Simulation summary

amorphous Si3N4, surface groups: 4.3 NH2/nm² + 4.3 NH/nm², reaction Mo(NMe2)4 → MoC8H24N4* (in which the surface's N-Si bond parts; Mo(NMe2)4 = tetrakis(dimethylamido)molybdenum), 1.16 nm² cell, gas at 10 Pa by transition-state theory on optB88-vdW//r2SCAN+rVV10 (remark: r2SCAN+rVV10 missed its lab check on sticking probabilities; a structure isn't fully relaxed; its edge-sharing tetrahedra may be unusually reactive; one patch of a glass that a learned potential made; other bonds change too; the adsorbed and transition states count from slightly different forms of the surface; the slab has a lower form; with estimated vibrations) => log10 of net reaction events per site per second at 150 °C, disregarding competing reactions -9.3, log10 of net reaction events per site per second at 250 °C, disregarding competing reactions -8.0, log10 of net reaction events per site per second at 350 °C, disregarding competing reactions -7.2, log10 of net reaction events per site per second at 450 °C, disregarding competing reactions -6.6
non-crystalline SiO2 with 4.1 surface OH groups per square nanometer, reaction O-H* + Ru(EtCp)2 → O-Ru(EtCp)* + EtCpH (Ru(EtCp)2 = bis(ethylcyclopentadienyl)ruthenium) at a full inhibitor layer of (dimethylamino)trimethylsilane (bound by SiMe3(NMe2) + H* → SiC3H9* + C2H7N; 2.8 per nm²), 1.45 nm² cell, gas at 10 Pa by transition-state theory on rev-vdW-DF2//r2SCAN+rVV10 (remark: not checked against measurements; a higher saddle may lie on the way; an unconfirmed saddle; one patch of a glass that a learned potential made; the slab has a lower form; with estimated vibrations) => log10 of net reaction events per site per second at 150 °C, disregarding competing reactions -48.0, log10 of net reaction events per site per second at 250 °C, disregarding competing reactions -39.5, log10 of net reaction events per site per second at 350 °C, disregarding competing reactions -33.6
amorphous Al2O3 with 7.2 OH per nm², reaction [CH3O3S]* + Mo(CO)6 → [CH3O3S]Mo(CO)5* + CO at a full inhibitor layer of methanesulfonic acid (bound by MeSO3H + OH* → CH3SO3* + H2O; 3.6 per nm²), less one molecule per cell,, 1.11 nm² cell, gas at 10 Pa by transition-state theory on optB88-vdW//r2SCAN+rVV10 (remark: not checked against measurements; one patch of a glass that a learned potential made; the slab has a lower form; with estimated vibrations) => log10 of net reaction events per site per second at 150 °C, disregarding competing reactions -7.5, log10 of net reaction events per site per second at 250 °C, disregarding competing reactions -6.0, log10 of net reaction events per site per second at 350 °C, disregarding competing reactions -5.0
non-crystalline HfO2 with 6.7 surface OH groups per square nanometer, reaction O-H* + Ru(EtCp)2 → O-Ru(EtCp)* + EtCpH (Ru(EtCp)2 = bis(ethylcyclopentadienyl)ruthenium) at a full inhibitor layer of ethanol (bound by EtOH + OH* → C2H5O* + H2O; 5.9 per nm²), less one molecule per cell,, 1.19 nm² cell, gas at 10 Pa by transition-state theory on r2SCAN+rVV10 (remark: not checked against measurements; an unconfirmed saddle; one patch of a glass that a learned potential made; with estimated vibrations) => log10 of net reaction events per site per second at 150 °C, disregarding competing reactions -26.7, log10 of net reaction events per site per second at 250 °C, disregarding competing reactions -20.9, log10 of net reaction events per site per second at 350 °C, disregarding competing reactions -17.3
W (110), bare, reaction HfCl4 → HfCl3* + Cl* at a full inhibitor layer of thiophene (bound by thiophene → C4H4S*; 2.7 per nm²), less one molecule per cell,, 1.48 nm² cell, gas at 10 Pa by transition-state theory on optB88-vdW//r2SCAN+rVV10 (remark: not checked against measurements; an unconfirmed saddle; the product can fall back, so it assumes a further step that takes 1 s; with estimated vibrations) => log10 of net reaction events per site per second at 150 °C, disregarding competing reactions -5.2, log10 of net reaction events per site per second at 250 °C, disregarding competing reactions -4.1, log10 of net reaction events per site per second at 350 °C, disregarding competing reactions -3.4
Ru (0001), bare, reaction TiCl4 → TiCl4* (between the inhibitors) at a full inhibitor layer of butanethiol (bound by BuSH → C4H9S* + ½ H2; 5.7 per nm²), less one molecule per cell,, 1.57 nm² cell, gas at 10 Pa by transition-state theory on rev-vdW-DF2//r2SCAN+rVV10 (remark: not checked against measurements; each molecule is taken to wait as the bound ion; from a constrained structure, not a true saddle; the adsorbed precursor is ionized, so this holds only at about one per cell; the inhibitors move aside, over an unknown barrier; the top may be a constrained point on the way into the layer; with estimated vibrations) => log10 of net reaction events per site per second at 150 °C, disregarding competing reactions -1.6, log10 of net reaction events per site per second at 250 °C, disregarding competing reactions -1.3, log10 of net reaction events per site per second at 350 °C, disregarding competing reactions -1.1